First-principles data

rev-vdW-DF2 predicts that the band of the C-C stretch of CH3 bonded to C (mixed with the rock of CH3 bonded to C; the higher in wavenumber of 2 such; 2 modes per cell) at the reacting site after the step O-H* + O-Hf(NEtMe)3* → (O)2Hf(NEtMe)2* + HNEtMe (earlier: Hf(NEtMe)4 binds at O-H and loses NEtMe as HNEtMe) on amorphous SiO2 slab bearing 4.1 OH per square nanometer of surface (1.5 nm² cell) (remark: such values missed their lab check in r2SCAN+rVV10; one small patch, and a learned potential made the glass; the product may have lower forms) has an ω_harm (intensity-weighted mean) of 1044 cm-1.